Computed values

Formula	Space group	System	Theory	Result
TaRhP	P31m	-	r²SCAN	lattice constant a 6.237 Å; lattice constant c 3.793 Å
monoclinic ordered Mg0.25Zn0.75S0.5Te0.5	Pm	As_{Te} center (next to 2 Mg and 2 Zn), 25% As	r²SCAN	lattice constant a 6.653 Å; lattice constant b 3.915 Å; lattice constant c 7.322 Å; mean distance from the doped site to its 4 nearest neighbours 2.481 Å; change in volume per atom -3.608 %
tetragonal LaCoC	P42/mmc	Zr_{La} center, 1 in 8	GGA-PBEsol	lattice constant a 3.607 Å; lattice constant c 7.435 Å; mean distance from the doped site to its 4 nearest neighbours 2.400 Å; change in volume per atom -3.303 %
hexagonal Mg3BN3	P63/mmc	Cr_{B} center, 1 in 8	r²SCAN	lattice constant a 3.537 Å; lattice constant c 16.25 Å; mean distance from the doped site to its 2 nearest neighbours 1.754 Å; change in volume per atom 1.671 %